Computed values

| Crystal | Space group | Case | Theory | Remark | Result |
|---|---|---|---|---|---|
| Ba3Sr2CaTe6 | C2/m | T = 300 K | r²SCAN+rVV10 | - | median mean free path of heat-carrying phonons 31 nm; median velocity of the phonons responsible for heat conduction 1.6 km/s; τ_median of heat-conducting phonons 17 ps |
| defect pyrochlore PbTcO3 | - | - | r2SCAN | may be too low, without LO-TO splitting | highest phonon frequency ω_max 673 cm⁻¹ |